rock-salt magnesium monoxide, gallium-boron pair (Ga_Mg–B_Mg), q = +2 | r2SCAN | mean QTAIM charge q(O) of 2 atoms 3.7 Å from the centre of the defect -1.60 e | Bader charge of one Mg atom 4.2 Å from the defect center 1.67 e | Bader charge of one O atom 4.4 Å from the defect center -1.67 e
monoclinic HfO2 [P21/c], interstitial Co, charge -1, atom: O with 1 Co at 1.88 Å and 3 Hf at 2.07 to 2.18 Å, 1.9 Å from the defect | r2SCAN | ground-state Bader charge of O -1.25 e | Δq_Bader(O) relative to the pristine bulk 0.04 e
hydroxylated α-Al2O3(0001) (15.3 bridging OH/nm²), surface O atom (bonded to H and 2 Al, and to Co of the adsorbate; donating an H bond to O; 0.1 Å above the adsorbate-free surface's top heavy atom; one of 2 alike) beside the adsorbed product of the step O-H* + CoCp2 → O-Co(C5H5)* + CpH, coverage = 0.73/nm2 | r2SCAN on r2SCAN+rVV10 geometries (remark: the program warned about the relaxation's electronic state; the product may have lower forms) | ground-state Bader charge of O -1.46 e | final-state partial charge on O from Bader analysis, including the charge of the core hole -0.91 e
hafnium zirconate (HfZrO4) [Pc, no. 7], yttrium-fluorine pair (Y_Zr–F_O), ferroelectric orthorhombic phase with alternating (001) planes of Hf and Zr, q = 0, at the O site neighboring 2 Zr at 2.04–2.16 Å and 1 Hf at 2.13 Å | r2SCAN | Bader charge of one O atom 4.8 Å from the defect center -1.34 e | Bader charge of one O atom 4.9 Å from the defect center -1.33 e